Calculated properties

crystal & method & energy of formation [eV per atom] \\
\hline
O3-cobalt dioxide & r2SCAN+U+rVV10 & -0.8 \\